formula & space group & method & result \\
\hline
C$_{5}$H$_{5}$CuN$_{6}$O & P2$_{1}$/c & r²SCAN+rVV10 & in-plane electron mass 1.9 mₑ; electron DOS effective mass 4.2 mₑ; effective density of states in the conduction band at 300 K 2.2e+20 per cm³; splitting between the lowest and second-lowest conduction bands 0.00 eV; effective mass of a hole (m*$_{h}$) 3.1 mₑ; in-plane hole mass 2.1 mₑ \\
W$_{4}$PCl$_{11}$ & P1 & r²SCAN+U+rVV10 & in-plane electron mass 1.6 mₑ; electron DOS effective mass 3.4 mₑ; effective density of states in the conduction band at 300 K 1.6e+20 per cm³; separation between the lowest conduction band and the next one of the same spin 0.03 eV; effective mass of a hole (m*$_{h}$) 8.4 mₑ; in-plane hole mass 5.8 mₑ \\
P$_{2}$S$_{3}$ & P2$_{1}$/c & r²SCAN+rVV10 & in-plane electron mass 1.3 mₑ; electron DOS effective mass 3.0 mₑ; effective density of states in the conduction band at 300 K 1.3e+20 per cm³; splitting between the lowest and second-lowest conduction bands 0.00 eV; effective mass of a hole (m*$_{h}$) 1.8 mₑ; in-plane hole mass 1.6 mₑ \\
UAs$_{2}$O$_{6}$ & C2/m & r²SCAN+rVV10 & in-plane electron mass 12 mₑ; electron DOS effective mass 28 mₑ; effective density of states in the conduction band at 300 K 3.7e+21 per cm³; splitting between the lowest and second-lowest conduction bands 0.00 eV; effective mass of a hole (m*$_{h}$) 1.4 mₑ; in-plane hole mass 1.2 mₑ \\
IrBrCl2 & Cm & r²SCAN+rVV10 & in-plane electron mass 2.4 mₑ; electron DOS effective mass 5.3 mₑ; effective density of states in the conduction band at 300 K 3e+20 per cm³; splitting between the lowest and second-lowest conduction bands 0.03 eV; effective mass of a hole (m*$_{h}$) 2.3 mₑ; in-plane hole mass 2.0 mₑ \\
InYTe$_{3}$ & Ama2 & r²SCAN+rVV10 & in-plane electron mass 0.28 mₑ; electron DOS effective mass 0.48 mₑ; effective density of states in the conduction band at 300 K 8.3e+18 per cm³; splitting between the lowest and second-lowest conduction bands 0.00 eV; effective mass of a hole (m*$_{h}$) 0.44 mₑ; in-plane hole mass 0.33 mₑ \\
C$_{2}$H$_{4}$CdIN$_{5}$ & P2$_{1}$/c & r²SCAN+rVV10 & in-plane electron mass 0.88 mₑ; electron DOS effective mass 0.87 mₑ; effective density of states in the conduction band at 300 K 2e+19 per cm³; splitting between the lowest and second-lowest conduction bands 0.51 eV; effective mass of a hole (m*$_{h}$) 5.2 mₑ; in-plane hole mass 6.7 mₑ \\
LiCSO$_{3}$F$_{3}$ & P2$_{1}$/c & r²SCAN+rVV10 & in-plane electron mass 0.94 mₑ; electron DOS effective mass 1.4 mₑ; effective density of states in the conduction band at 300 K 4.1e+19 per cm³; splitting between the lowest and second-lowest conduction bands 0.46 eV; effective mass of a hole (m*$_{h}$) 18 mₑ; in-plane hole mass 12 mₑ \\
ScPSe$_{3}$S & P-1 & r²SCAN+rVV10 & in-plane electron mass 0.72 mₑ; electron DOS effective mass 1.8 mₑ; effective density of states in the conduction band at 300 K 6e+19 per cm³; splitting between the lowest and second-lowest conduction bands 0.59 eV; effective mass of a hole (m*$_{h}$) 1.2 mₑ; in-plane hole mass 1.0 mₑ \\
C2H10CdCl4N2 & P21/c & r²SCAN+rVV10 & in-plane electron mass 0.56 mₑ; electron DOS effective mass 0.60 mₑ; effective density of states in the conduction band at 300 K 1.2e+19 per cm³; splitting between the lowest and second-lowest conduction bands 2.24 eV; effective mass of a hole (m*$_{h}$) 1.5 mₑ; in-plane hole mass 2.7 mₑ \\
SnSeS & C2/m & r²SCAN+rVV10 & in-plane electron mass 0.32 mₑ; electron DOS effective mass 0.50 mₑ; effective density of states in the conduction band at 300 K 8.8e+18 per cm³; splitting between the lowest and second-lowest conduction bands 0.65 eV; effective mass of a hole (m*$_{h}$) 0.63 mₑ; in-plane hole mass 0.46 mₑ \\
SiTe & C2 & r²SCAN+rVV10 & in-plane electron mass 0.28 mₑ; electron DOS effective mass 0.79 mₑ; effective density of states in the conduction band at 300 K 1.8e+19 per cm³; splitting between the lowest and second-lowest conduction bands 0.48 eV; effective mass of a hole (m*$_{h}$) 0.40 mₑ; in-plane hole mass 0.29 mₑ \\
C$_{12}$H$_{8}$N$_{4}$Nd$_{2}$O$_{14}$ & C2/c & r²SCAN+rVV10 & in-plane electron mass 12 mₑ; electron DOS effective mass 9.0 mₑ; effective density of states in the conduction band at 300 K 6.7e+20 per cm³; splitting between the lowest and second-lowest conduction bands 0.00 eV; effective mass of a hole (m*$_{h}$) 4.1 mₑ; in-plane hole mass 3.1 mₑ \\
PtSe$_4$V & Cm, No. 8 & r²SCAN+rVV10 & in-plane electron mass 0.64 mₑ; electron DOS effective mass 2.0 mₑ; effective density of states in the conduction band at 300 K 7e+19 per cm³; separation between the lowest conduction band and the next one of the same spin 0.26 eV; opposite-spin CB edge relative to the overall CB minimum 0.07 eV; effective mass of a hole (m*$_{h}$) 1.0 mₑ \\
Rh$_{2}$SeSBr$_{2}$ & Cm & r²SCAN+rVV10 & in-plane electron mass 0.38 mₑ; electron DOS effective mass 0.66 mₑ; effective density of states in the conduction band at 300 K 1.3e+19 per cm³; splitting between the lowest and second-lowest conduction bands 0.62 eV; effective mass of a hole (m*$_{h}$) 1.5 mₑ; in-plane hole mass 1.5 mₑ \\
MnGeCl4 & C2/m & r²SCAN+U+rVV10 & in-plane electron mass 0.51 mₑ; electron DOS effective mass 1.7 mₑ; effective density of states in the conduction band at 300 K 5.4e+19 per cm³; separation between the lowest conduction band and the next one of the same spin 0.28 eV; effective mass of a hole (m*$_{h}$) 2.0 mₑ; in-plane hole mass 1.6 mₑ \\